DFT-PBEsol run on Na2OP2Pt2S7 (space group Cm, no. 8) finished: mean clamped-ion dielectric constant = 5.312, direction-averaged n(0) = 2.305
DFT-PBEsol run on CoSe2V6 (space group P-62m, no. 189), in the unit cell of Ti6CoSe2 (remark: doubtful: two programs disagree under PBEsol) finished: total magnetic moment per atom = 0.07 μB/atom
WC run on N4Si2SrZn (space group I-4, no. 82) finished: enthalpy of formation = -1.17 eV/atom
DFT-r2SCAN run on CuAlHf2O6 (space group R3), at 8 GPa finished: unit-cell parameter a = 5.229 Å, D_calc = 8.566 g cm⁻³, average nearest-neighbor distance = 1.941 Å, mean Hf-site bond distance (CN = 6) = 2.084 Å
DFT-PBEsol run on BaISbSr (space group R3m, no. 160) finished: calculated minimum direct band gap = 1.089 eV
DD-RSH-CAM run on PtS3Se3Sn2 (space group Cm, no. 8), under an applied pressure of 2 GPa finished: calculated band-gap energy = 1.24 eV
PET-OMat-S+D3(BJ) (machine-learned potential) run on P2Se5 (space group Fdd2) finished: enthalpy of formation = 0.07 eV/atom
HISS run on CuIrMgZr (space group F-43m, no. 216) finished: DOS near E_F (about ±0.2 eV) = 0.434 states/eV per atom, avg. Fermi velocity v_F = 5.790 10⁵ m/s, G_Hill = 50.40 GPa, Hill-averaged Young's modulus = 135.8 GPa, elastic constant C11 = 186.9 GPa, elastic constant C12 = 128.4 GPa
DFT-r2SCAN run on KLi2RbTe4Zr (space group P2, no. 3) finished: direction-averaged hole mass m_h (harmonic mean) = 0.698 m_e, highest Γ-point phonon frequency of the simulation cell = 366.7 cm⁻¹, enthalpy of mixing ΔH_mix from the C222 end members Rb2Li2ZrTe4 and K2Li2ZrTe4 = 0.352 meV per atom
AM05 run on Ag2CdSe4Si (space group Pmn21, no. 31) (remark: doubtful: it includes the strain energy of another functional's geometry) finished: enthalpy of formation = -0.34 eV/atom
DFT-PBEsol run on Al2Hf2Ni3Zn (space group P-4m2, no. 115) finished: lowest optical-branch frequency at the BZ center (negative for an imaginary mode) = 54.34 cm⁻¹, phonon resistivity ρ_ph perpendicular to c at T = 300 K = 42.23 micro-ohm cm, phonon-limited electrical resistivity ρ_c at 300 K = 44.75 micro-ohm cm, λ_e-ph = 0.638, electron mean free path λ (300 K) = 3.538 nm
MACE-MPA-0 (machine-learned potential) run on AgAsSr2 (space group Fm-3m, no. 225) (remark: without LO-TO splitting) finished: highest Γ-point phonon frequency = 114 cm⁻¹